First-principles data

Task: estimate the DFT (r2SCAN) result for Ni₂Ge (P6₃/mmc, No. 194).
Answer: formation energy -0.23 eV/atom
Measurements on Ni2Ge (Pnma) find a formation enthalpy of -26.3 kcal/mol (298 K).

Q: What does r2SCAN+rVV10 give for BeCl₂ (P2₁/c, No. 14)?
A: The formation energy is -1.68 eV/atom.
In the lab, BeCl2 (phase not stated) shows a formation enthalpy of -512 kJ/mol (standard enthalpy, from Born-Haber cycle data).

Task: estimate the DFT (r2SCAN) result for BaAl₂Si₂ (P-3m1, No. 164).
Answer: formation energy -0.34 eV/atom

Task: estimate the DFT-PBE result for Ti₃Ta₂Al₁₅ (Fmmm, No. 69).
Answer: formation energy -0.37 eV/atom

Q: What does r2SCAN+rVV10 give for Li₃VS₄ (I-42m, No. 121)?
A: The formation energy is -1.23 eV/atom.

Q: What does DFT (r2SCAN) give for HfV2Sn (Fm-3m)?
A: The formation energy is -0.33 eV/atom.

Q: What does DFT (r2SCAN) give for CsLiCdSe₂ (I-4m2, No. 119)?
A: The formation energy is -1.25 eV/atom.

Task: estimate the DFT (r2SCAN) result for wurtzite BeO.
Answer: formation energy -2.98 eV/atom
Measurements on BeO (P63mc) find a formation enthalpy of -143.1 kcal/mol, or -3.103 eV/atom (298 K).

Task: estimate the r2SCAN+U result for Ba₄AgCu₂FeO₈ (P4₂/mmc, No. 131).
Answer: formation energy -2.00 eV/atom

Task: estimate the DFT-PBE result for Y2Pt2In (P4/mbm).
Answer: formation energy -1.08 eV/atom

Q: What does DFT (r2SCAN) give for K₂CuAuBr₆ (P2₁/c, No. 14)?
A: The formation energy is -1.01 eV/atom.

Task: estimate the DFT (r2SCAN) result for WFe₄Al₃ (I4/mmm, No. 139).
Answer: formation energy -0.14 eV/atom

Q: What does r2SCAN+U give for Sr₂MnO₃(OH) (P2₁, No. 4)?
A: The formation energy is -2.47 eV/atom.

Task: estimate the DFT (r2SCAN) result for Li₂AgCuF₆ (R-3, No. 148).
Answer: formation energy -2.21 eV/atom

Q: What does r2SCAN+D4 give for PN₃S₂Cl₄ (P2₁/m, No. 11)?
A: The formation energy is -0.17 eV/atom.

Q: What does DFT (r2SCAN) give for Mn₄TaS₈ (P1, No. 1)?
A: The formation energy is -0.95 eV/atom.

Task: estimate the DFT (r2SCAN) result for Ca₂VN₃ (Cmcm, No. 63).
Answer: formation energy -1.27 eV/atom

Q: What does DFT (r2SCAN) give for HfPd₄Pt₄ (I4/mmm, No. 139)?
A: The formation energy is -0.52 eV/atom.

Q: What does DFT-PBE give for SrNiF₆ (R-3m, No. 166)?
A: The formation energy is -2.43 eV/atom.

Task: estimate the r2SCAN+U result for Mn₃Pd₇O₂₀ (P2/m, No. 10).
Answer: formation energy -0.90 eV/atom

Q: What does hybrid DFT (HSE06) give for Ca₂CuZn₂Sb₃ (P-3m1, No. 164)?
A: The formation energy is -0.66 eV/atom.

Q: What does HSEsol give for Na4SI2 (I4/mmm)?
A: The formation energy is -1.26 eV/atom.

Task: estimate the r2SCAN+rVV10 result for Tl4OF2 (I-42d).
Answer: formation energy -1.29 eV/atom

Task: estimate the DFT (r2SCAN) result for BaBiBS₄ (C2/m, No. 12).
Answer: formation energy -1.11 eV/atom

Q: What does r2SCAN+rVV10 give for CsTl2SbF6 (P-1)?
A: The formation energy is -2.40 eV/atom.

Q: What does DFT (r2SCAN) give for Cs5Al4F17 (P4/mmm)?
A: The formation energy is -3.58 eV/atom.

Task: estimate the DFT (r2SCAN) result for LiBaRh (R-3m).
Answer: formation energy -0.04 eV/atom

Q: What does DFT (r2SCAN) give for K₁₁Nd₂As₃ (P-3m1, No. 164)?
A: The formation energy is -0.45 eV/atom.

Q: What does DFT-PBE give for ScSbO₄ (P2/c, No. 13)?
A: The formation energy is -2.29 eV/atom.

Task: estimate the DFT (r2SCAN) result for LiTiN₂ (R-3m, No. 166).
Answer: formation energy -0.99 eV/atom

Task: estimate the DFT (r2SCAN) result for Y6Al2As7 (R-3).
Answer: formation energy -1.45 eV/atom

Task: estimate the r2SCAN+U result for AlCrSbO6 (C2/m).
Answer: formation energy -2.27 eV/atom